First-principles data

Formula  Symmetry  System  Functional  Remark  Result
β-Si3N4  No. 176  Ge-Hf pair (Ge_Si–Hf_Si), charge -2, atom: Ge with 3 N at 1.93 to 2.06 Å, part of the defect  r²SCAN  -  ground-state q_Bader(Ge) 1.10 e
TiTaN2  I41/amd  Ge migration by the interstitial mechanism, an ordered alloy  r²SCAN  -  QB(Ge, TS) from Bader charge analysis 0.04 e; magnetic moment of Ge at the transition state 0 Bohr magnetons; transition-state relaxation volume 27.2 Å³; nearest germanium-nitrogen distance at the transition state 1.82 Å; nearest germanium-titanium distance at the transition state 2.21 Å
Ge(100)-(2×1):H,OH with one of each on every dimer and all OH along the same edge of the row  -  surface Ge atom (bonded to 3 Ge, and to N of the adsorbate; 1.6 Å below the adsorbate-free surface's top heavy atom) beside reacted Hf(NMe2)4 (turned into C8H26HfN4O (with H2O from the slab, on Ge and O)), coverage 0.78 per nm²  r2SCAN on r2SCAN+rVV10 geometries  other products may be lower  ground-state partial charge on Ge from Bader analysis 0.48 e; Bader atomic charge q(Ge) in the core-hole final state, hole charge counted 0.21 e
cubic Y2O3  Ia-3  F on O's site next to Ge on Y's site, charge -2, on the Y site with 6 O at 2.25 to 2.33 Å, atom: Ge with 2 O at 1.96 to 1.99 Å, part of the defect  r²SCAN  -  ground-state q_Bader(Ge) 0.16 e